First-principles data

When cubic PbTiO3 (space group Pm-3m, #221) is calculated with PW91, the calculated band gap is 1.7 eV.
When SeI2 (space group P42/mnm) is calculated with r²SCAN+D3(BJ), the hole mass (harmonic mean over directions) is 1.327 m_e.